First-principles data

Compound  Symmetry  Method  ⟨q_Bader⟩(Ba) [e]  ⟨q_Bader⟩(Y) [e]  ⟨q_Bader⟩(F) [e]
Ba2F7Y  C2/c, #15  r2SCAN  1.72  2.42  -0.84